With r2SCAN meta-GGA, we obtain for H solute atom in the Σ9 (114)/[1-10] symmetric tilt GB of face-centred cubic Ir (1.25 nm² per solute atom) (remark: this method missed its lab check) a lowest segregation energy, referenced to an interstitial site in bulk Ir (negative values favour segregation) of -0.80 eV.